{"formula": "Ta2Zn3Pt3", "sg": "Pmm2", "case": "1 + 1 superlattice", "xc": "r2SCAN+SOC", "volume [Å³/atom]": 15.3}
{"formula": "TaZr2Sb", "sg": "No. 123", "xc": "WC", "density of states within about 0.4 eV of the Fermi level [states/eV per atom]": 0.688}
{"formula": "IrRh2Ga3", "sg": "P4/mmm", "xc": "DFT (PBEsol)", "density of states within about 0.4 eV of the Fermi level [states/eV per atom]": 0.419, "shear modulus (Hill average) [GPa]": 68.79, "Young's modulus (Hill average) [GPa]": 187.1, "elastic constant C11 [GPa]": 304.3, "elastic constant C12 [GPa]": 181.2, "elastic constant C13 [GPa]": 184.2}
{"formula": "MnP-type iridium monosilicide", "xc": "HSEsol", "calculated band gap [eV]": 0.00}